Calculated properties

* Y5GaN6 in P2/m: r2SCAN electron effective mass m* 0.26 m_0
* BAl3P3Sb in Amm2: vdW-DF-cx electron effective mass m* 0.34 m_0
* Na2SnH6 in Fm-3m: AM05 electron effective mass m* 0.32 m_0
* Mg2CdZnSe4 in Cm: PBEsol electron effective mass m* 0.13 m_0
* B2CSe in I-42d: HLE16 electron effective mass m* 0.38 m_0
* MgThBr6 in C2/m: optB86b-vdW electron effective mass m* 1.48 m_0
* VNO in P21/c: LDA electron effective mass m* 1.10 m_0
* CdPb4S5 in Immm: PBEsol electron effective mass m* 0.19 m_0